Calculations on W₂S₃Se in P-6m2 (P-6m2 order with 15% unlike pairs) with PBE+D3(BJ) yield an energy relative to the P-3m1 order with 20% unlike pairs of 1.060 meV/atom.